DFT results

[HSE03] YLu3Ni4Sb4 (space group P-43m), at 12 GPa: theoretical energy band gap = 0.31 eV
[PW91] MoReS4, sheet: theoretical energy band gap = 0.00 eV